Calculated properties

hafnium substituted on the zirconium site at the 180° domain wall on (110) in ferroelectric Pca2_1 Hf0.5Zr0.5O2 (with the tetragonal pattern reversed and the polar layers in register, cations ordered in planes that alternate along c, charge 0, defect at (0, 0.5, 0.5) of the non-polar parent's cell, one defect per 74 Å² of wall) was studied in r2SCAN+rVV10 (remark: not checked against measurements), where its defect binding energy at the domain wall, where positive values favour binding equals 0.006 eV and its magnitude of the defect energy difference between the two domains equals 0.001 eV.
the Gd-for-Hf substitution at a (011)-plane 90° domain wall with head-to-tail polarization in the Pca2_1 phase of HfO2 (twin by axis permutation (a,c,b), exchanging b and c, net defect charge -1, position (0.5, 0.5, 0) in the nonpolar prototype cell, A_wall = 74 Å² per defect) was studied in HSE06 on r2SCAN+rVV10 geometries (remark: not checked against measurements; the two domains differ here, though by symmetry they shouldn't; the periodic cell distorts the wall's potential step; the wall slides freely from some places; uncorrected for its images' field, which can attract the wall), where its defect binding energy at the domain wall, where positive values favour binding equals 0.177 eV.
Within r2SCAN on r2SCAN+rVV10 geometries, Si in place of Hf at the 180° domain wall on (110) in polar orthorhombic (Pca21) Hf0.5Zr0.5O2 (with the tetragonal pattern reversed and the polar layers in register, cations ordered in planes that alternate along c, charge 0, defect at (0, 0, 0) of the non-polar parent's cell, one defect per 74 Å² of wall) (remark: not checked against measurements; the wall is held partway through a step, so it depends on the defects' spacing) is found to have a defect binding energy at the domain wall, where positive values favour binding of 0.382 eV.
Within HSE06 on r2SCAN+rVV10 geometries, Hf replacing Al at the 180° (10-10) DW in wurtzite-phase AlN (zigzag IDB* wall, defect charge q = +1, A_wall = 185 Å² per defect) (remark: not checked against measurements; uncorrected for its images' field, which can attract the wall) is found to have a defect binding energy at the domain wall, where positive values favour binding of 0.026 eV and a magnitude of the defect energy difference between the two domains of 0.000 eV.
the Mn_Ti–V_O pair at a (100)-oriented 180° domain wall of tetragonal PbTiO3 (with a and b clamped to SrTiO3, charge 0, defect at (0.5, 0.5, 0.5) and (0.5, 0.5, 0) of the non-polar parent's cell, one defect per 65 Å² of wall) was studied in HSE06 on r2SCAN+rVV10 geometries (remark: not checked against measurements; the defect partly reverses its neighbours; the wall slides freely from some places; the wall is held partway through a step, so it depends on the defects' spacing), where its defect binding energy at the domain wall, where positive values favour binding equals 0.069 eV.
a vacancy of O at the 180° domain wall on (110) in polar orthorhombic (Pca21) HfO2 (with the tetragonal pattern reversed and the polar layers in register, charge 0, defect at (0.25, 0.75, 0.25) of the non-polar parent's cell, 3-fold O site, one defect per 73 Å² of wall) was studied in r2SCAN+rVV10 (remark: not checked against measurements), where its defect binding energy at the domain wall, where positive values favour binding equals 0.308 eV and its magnitude of the defect energy difference between the two domains equals 0.002 eV.
N in place of O at the 180° domain wall on (110) in polar orthorhombic (Pca21) Hf0.5Zr0.5O2 (with the tetragonal pattern reversed and the polar layers in register, cations ordered in planes that alternate along c, charge -1, defect at (0.25, 0.75, 0.25) of the non-polar parent's cell, 3-fold O site, one defect per 74 Å² of wall) was studied in HSE06 on r2SCAN+rVV10 geometries (remark: not checked against measurements; uncorrected for its images' field, which can attract the wall), where its defect binding energy at the domain wall, where positive values favour binding equals -0.008 eV and its magnitude of the defect energy difference between the two domains equals 0.001 eV.
Within PBEsol on r2SCAN+rVV10 geometries, Sc_Ga–Sc_Ga pair at the 180° (21-30) domain wall in wurtzite GaN (IDB* inversion domain boundary, kinks every 2½ unit cells, wall step by motion of these kinks, defect charge 0, positions (0.333, 0.667, 0) and (-0.333, 0.333, -0.5) in units of the nonpolar parent's lattice vectors, 1 defect per 87 Å² of wall) (remark: not checked against measurements) is found to have a defect binding energy at the domain wall, where positive values favour binding of 0.222 eV and a magnitude of the defect energy difference between the two domains of 0.000 eV.